First-principles data

cubic CrNaRb2F6(110) slab (space group Fm-3m), film 11.9 angstroms in thickness | HISS | ionization energy: 8.03 eV
monoclinic Mo5S6Se4 (space group Cm), atomically thin sheet, 1-layer slab | optB88-vdW | ionization energy: 5.94 eV